GaZn2Cd in P4/mmm, constrained to the AuZn2Ga lattice; HISS; density of electronic states g(E) within roughly 0.2 eV on either side of the Fermi level: 0.212 states/eV per atom
HgCdSTe in R3m, -1.2% isotropic strain within the (10-10) plane; Stillinger-Weber (force field); elastic strain energy: 2.181 meV atom⁻¹; average in-plane normal stress (+ tensile, − compressive): -1.012 GPa
AuCd-type PtNb, +0.8% strain applied along the [001] axis; r2SCAN meta-GGA; volume per atom: 16.3 Å³ per atom
PdIn2 in I4/mcm; r2SCAN meta-GGA; volume per atom: 20.5 Å³ per atom